DFT results

DFT-r2SCAN run on (0 0 1)-oriented BiYTe3 surface (Fddd) finished: surface formation energy = 0.20 J m-2
r2SCAN+rVV10 run on AgAlGeSe4 (I-4), (121) surface finished: surface formation energy = 0.65 J m-2
r2SCAN+rVV10 run on (01-12)-oriented SnNa2GeI3Br3 surface (R3) finished: surface formation energy = 0.21 J m-2
DFT-r2SCAN run on (0 0 1)-oriented Pd2BaAs2 surface (P4/mmm) finished: surface formation energy = 0.62 J m-2
DFT-r2SCAN run on Fe8Sn (R-3), (11-26) surface finished: surface formation energy = 2.17 J m-2
DFT-r2SCAN run on (0 0 1)-oriented Ga8AuCu2 surface (P4/mmm) finished: surface formation energy = 0.79 J m-2
DFT-r2SCAN run on (1 1 0)-oriented Nb6Ta2O surface (I4/mmm) finished: surface formation energy = 2.30 J m-2
DFT-r2SCAN run on Sc2SnS5 (C2/m), (001) surface finished: surface formation energy = 0.38 J m-2
DFT-r2SCAN run on (1 0 0)-oriented Al8Ag4CaSi surface (P4mm) finished: surface formation energy = 1.09 J m-2
DFT-r2SCAN run on TaNbNi8 (P4/m), (121) surface, no spin finished: surface formation energy = 2.32 J m-2
DFT-r2SCAN run on (10-13)-oriented Nb2Ti3C3N2 surface (P63mc) finished: surface formation energy = 2.48 J m-2
DFT-r2SCAN run on (1 1 0)-oriented Fe4CoTe4 surface (Pmm2) finished: surface formation energy = 0.81 J m-2